Computed values

With optB88-vdW//rev-vdW-DF2, we obtain for CHC_ads → C2_ads + H_ads on aluminum-terminated Al3Ta(110) (remark: the same calculation in rev-vdW-DF2 missed its lab check) an activation energy from the adsorbed reactant of 0.93 eV.
With r²SCAN+rVV10//rev-vdW-DF2, we obtain for the reaction Ni(PF3)4(g) + SiH2Cl2(g) → NiSi(s) + 4 PF3(g) + 2 HCl(g) (remark: this method missed its lab check, putting depositions too far uphill) a reaction energy without zero-point or thermal corrections of 3.16 eV, a reaction Gibbs energy at 200 °C with all gaseous species at partial pressures of 1 bar of 0.08 eV, a reaction Gibbs energy at 300 °C with all gaseous species at partial pressures of 1 bar of -0.50 eV and a reaction Gibbs energy at 400 °C with all gaseous species at partial pressures of 1 bar of -1.07 eV.
With ωB97X-D3(BJ), we obtain for gaseous Te(iPr)F⁻ (doublet, anion of: fluoro(isopropyl)tellurium) a zero-point energy of 2.574 eV.
Calculations on a suspended (101)-oriented film, 0.59 nm in thickness, of tetragonal molybdenum disilicide (MoSi2) in #139 (6 atomic layers, both faces Si-terminated and cut 0.99 Å above the next Mo layer, with 7.4 F atoms/nm² adsorbed in an ordered layer on the top face) with DFT (r2SCAN) yield a Fermi-level DOS normalized per conductor atom of 0.313 states/(eV atom).
Calculations on N_O in amorphous In-Ga-Zn-O (In:Ga:Zn = 1:1:2) (at an O site originally bonded to Ga at 1.80 Å, Ga at 1.88 Å, Zn at 1.96 Å, Fermi level at the conduction band minimum, against ½N2 and ½O2) with HSE06 (relaxed in HSE06) (remark: a learned potential made the glass; not checked against measurements, and a related check on crystals missed; one site in one model) yield a formation energy in charge state +1 of 5.80 eV, a formation energy in charge state 0 of 4.36 eV and a formation energy in charge state -1 of 3.42 eV.
Calculations on the reaction Ni(PF3)4(g) + Al(C2H5)3(g) → NiAl(s) + 4 PF3(g) + 3 C2H4(g) + 3/2 H2(g) with optB88-vdW//rev-vdW-DF2 (remark: this method missed its lab check, putting depositions too far uphill) yield a reaction energy without zero-point or thermal corrections of 3.33 eV, a reaction Gibbs energy at 200 °C with all gaseous species at partial pressures of 1 bar of -1.71 eV, a reaction Gibbs energy at 300 °C with all gaseous species at partial pressures of 1 bar of -2.62 eV and a reaction Gibbs energy at 400 °C with all gaseous species at partial pressures of 1 bar of -3.52 eV.
With r²SCAN+rVV10, we obtain for the reaction Ti-O + H2O → Ti-OH + H-O of one molecule with one Ti-O bond in a-TiO2 (at one 1.88 Å bond picked for a low transition state, with the attacked Ti bonded to 5 O, and the leaving O to 3 Ti at angles of 101° and 127° to the bond) (remark: a learned potential made the glass; other bonds change too; the attacked bond doesn't fully break) a ZPE(TS) − ZPE(free gas) − ZPE(empty glass) of 0.01 eV and a reaction-energy zero-point correction ΔZPE (free gas and pristine glass as reference) of 0.11 eV.
Calculations on H in an interstitial position paired with F in an interstitial position in monoclinic hafnium oxide in #14 (net spin 1 μB at charge -1 and 0 μB at charge -2, in a metastable form at charge -1) with DFT (r2SCAN) (remark: one charge is never the lowest (negative U); the pair isn't bound at some charges; the host also self-traps holes; such energies were too low in their lab check) yield a vertical PL energy, valence band hole captured by the defect at q = -2 of 0.62 eV and a vertical photoionization energy for hole emission from charge state -1 of 4.06 eV.
With r²SCAN-D4//PBE0-D3(BJ), we obtain for the gas-phase reaction [InCl2(NMe2)]2 → 2 InCl2(NMe2) (remark: not checked against measurements) an enthalpy change of dissociation at 298 K of 245.5 kJ mol⁻¹.
With one-shot HSE06 on r²SCAN+rVV10 orbitals and geometries, we obtain for a free-standing (001) film of 6 cation layers cut from β (C2/m) Ga2O3 (indexed on a 12.2 × 3.0 × 5.8 Å cell, 2×1 cell, with 2 HF taken up on each face per 37 Å² cell) (remark: not checked against measurements; sensitive to the arrangement of H) an ionisation energy change ΔIE from the bare film (bulk band-edge reference, two-face average) of -1.13 eV.
With ωB97M-V//r²SCAN+rVV10, we obtain for the reaction ZnH2* → Zn vacancy + ZnH2(g) at a top Zn atom (originally bonded to 5 F) on (110)-oriented ZnF2 surface (1.65 nm² cell) (remark: not checked against measurements; a state may be metastable) a desorption energy of the etching product of 1.97 eV.
Calculations on the reaction NH2* + O* → NH* + OH* on Mo(110) with RPBE//rev-vdW-DF2 yield a ΔE‡ from the separately adsorbed reactants of 1.13 eV.
Calculations on gaseous GeCl(OMe) (name: chloro(methoxo)germanium) with CCSD(T)//ωB97X-D3(BJ) (remark: not checked against measurements) yield a vertical ionization potential of 10.38 eV, a first adiabatic ionization energy of 9.73 eV, an EA_vert of 0.43 eV, an adiabatic electron affinity (EA_a) of 0.78 eV and a vertical detachment energy of the anion of 1.22 eV.
Calculations on an interstitial N2 molecule in a-InZnO with In:Zn = 1:3 (Fermi level at the conduction band minimum, against N2 gas) with hybrid DFT (HSE06) (remark: a learned potential made the glass; not checked against measurements; without dispersion) yield a σ(E_f) across void-adjacent sites for q = 0 of 0.47 eV.
Calculations on 6-atom Au nanocluster on ML h-BN (unreacted with the surface) with r²SCAN+rVV10 (remark: this method missed its lab check) yield an energy of the heaped or upright form less the flat-lying form of 0.12 eV.
With hybrid DFT (HSE06), we obtain for Ga and Y co-doped wurtzite AlN (4.17% and 4.17% of cation sites, respectively) (stress-free, one quasi-random Al44Ga2Y2N48 cell) a longitudinal acoustic velocity along c (open circuit) of 10.43 km s⁻¹.
With TASK, we obtain for O-deficient site (V_O) with 2 H added, close to the a-HfO2/a-InGaZn4O7 interface (0.9 Å into the amorphous InGaZn4O7 from interface 2) (remark: one site in one model; one charge is only metastable; the glass itself may hold the carrier; includes a wider rearrangement of the stack; the same calculation in HSE06 missed its lab check) an ε(+2/0) − E_VBM, a-InGaZn4O7 of 3.00 eV.
With r²SCAN on HSE06 geometries, we obtain for a substitutional Mo dopant in silicon (Si) (charge -1, spin 1/2, about D2d symmetry, nucleus: Si with 3 Si at 2.35 to 2.36 Å and 1 Mo at 2.41 Å, 2.41 Å from the atom with the most spin, mean of 4 alike) a spin density integrated over the atom's Voronoi cell of 0.002 electrons.
With PBE0-D3(BJ) on r²SCAN+rVV10 geometries, we obtain for the reaction Si-O + HF → Si-F + H-O of one molecule with one Si-O bond in a-SiO2 (at one 1.63 Å bond picked as typical, with the attacked Si bonded to 4 O, and the leaving O to 2 Si at an angle of 128° to the bond) (remark: not checked against measurements; a learned potential made the glass) an energy of the unreacted molecule adjacent to the bond vs. the isolated molecule and guest-free glass of -0.36 eV.
With HISS + transition-state theory with r²SCAN prefactors, we obtain for interstitial H in amorphous In-Ga-Zn-O with an In:Ga:Zn atomic ratio of 1:3:6 (154-atom sample no. 7) (remark: a learned potential made the glass; the activation energy is too high, to judge by measurements) a log D (base 10, D in cm²/s) for the +1 charge state at 100 °C of -17.8, a log D (base 10, D in cm²/s) for the +1 charge state at 200 °C of -14.4, a log D (base 10, D in cm²/s) for the +1 charge state at 300 °C of -12.1 and a log D (base 10, D in cm²/s) for the +1 charge state at 400 °C of -10.5.
Calculations on the gas-phase ion-pair formation e⁻ + GaMe2F → GaMeF⁺ + CH3⁻ + e⁻ with r²SCAN-D4//ωB97X-D3(BJ) (remark: not checked against measurements) yield a thermochemical threshold at 0 K of 10.47 eV.
Calculations on tetragonal Pd5AgP in #123 with DFT (r2SCAN) (remark: not checked against measurements) yield a resistivity–mean free path product for transport along a, constant-λ approximation of 13.0 ×10⁻¹⁶ Ω m², a ρ₀λ product along c (constant mean free path approximation) of 13.0 ×10⁻¹⁶ Ω m² and a ρλ averaged over directions at constant λ of 13.0 ×10⁻¹⁶ Ω m².
Calculations on the gas-phase ion-pair formation e⁻ + SnH2(NMe3) → SnH(NMe3)⁺ + H⁻ + e⁻ with ωB97M-V//ωB97X-D3(BJ) (remark: not checked against measurements) yield a thermochemical threshold at 0 K of 7.85 eV.
Calculations on a vacancy of O next to a vacancy of O in θ-Al2O3 in C2/m (in its lowest form at each charge) with DD-r²SCAN (remark: not checked against measurements) yield a lowest eigenvalue of the elastic dipole tensor in charge state 0 (positive for lattice expansion) of -12.5 eV, a median of the three elastic dipole tensor eigenvalues for the defect with charge 0 (positive when the crystal tends to expand) of -2.9 eV and a P1 in the 0 charge state (elastic dipole principal values ordered P1 ≥ P2 ≥ P3, positive for dilatation of the crystal) of -1.3 eV.